DFT results

With r2SCAN-D4//ωB97X-D3(BJ), we obtain for the gas-phase dissociative ionization e⁻ + AsMe2(NCO) → AsMe2⁺ + NCO + 2 e⁻ (remark: not checked against measurements) a 0 K thermochemical threshold energy of 11.32 eV.
With PBE0-D3(BJ)//ωB97X-D3(BJ), we obtain for the gas-phase ion-pair formation e⁻ + Al(NEtMe)3 → Al(NEtMe)2⁻ + NEtMe⁺ (rearranged) + e⁻ (remark: not checked against measurements) a 0 K thermochemical threshold energy of 7.87 eV.
Calculations on the reaction Ga(acac)* + F* + Hacac(g) → Ga(acac)2* + HF(g) at the added Ga atom (originally bonded to 6 F) on GaF3(01-12) slab with one more GaF3 unit (2.01 nm² cell) with r2SCAN+rVV10 (remark: not checked against measurements; a state may be metastable) yield a ligand-uptake reaction energy of -0.76 eV.
With RPBE//rev-vdW-DF2, we obtain for NH3* → NH2* + H* on Mo(110) precovered with 12.5 CO/nm² (1.12 nm² cell) an E_TS(covered) − E_TS(clean), both relative to the gas phase of 1.26 eV.
Calculations on an added Ru atom in a-SiN:H (H content 20 at.%) (charge +1, Fermi level at mid-gap, mean over cells' lowest sites) with r2SCAN+rVV10 on r2SCAN geometries (remark: not checked against measurements; the glass is a bond-switching model; the glass settled further in some cells) yield a solution energy referenced to bulk Ru of 2.82 eV and a solution energy relative to a free Ru atom of -3.85 eV.
Calculations on Sn on Ga's site next to interstitial N in wurtzite GaN (space group P63mc) (charge 0, atom: Sn with 5 N at 2.05 to 2.08 Å, part of the defect) with HSE06 ΔSCF on r2SCAN geometries (remark: such values missed their lab check, which had only other elements) yield a Sn 3d core-level binding energy shift relative to substitutional Sn on the Ga site in charge state +1 of -0.90 eV.
Calculations on an O atom (bonded to 1 In, 1 Ga and 2 Zn at 1.83 to 2.17 Å) in a-InGaZnO4 obtained at a quenching rate of 3 K ps⁻¹ (defect-free, quenched sample 2) with HSE06 on r2SCAN geometries (remark: such values missed their lab check; a learned potential made the glass) yield a C_Q(¹⁷O) of 3.46 MHz.
With r2SCAN+rVV10, we obtain for HCl adsorbed on bare Si0.5Ge0.5(100), with buckled dimers (p(2×2)) (coverage 0.82 per nm², intact) (remark: one random arrangement of the alloy; at best metastable, as a reacted form is lower in r2SCAN+rVV10) a Bader net charge on the adsorbed molecule or its fragments of -0.01 e and a vacuum level shift ΔE_vac due to adsorption of -0.11 eV.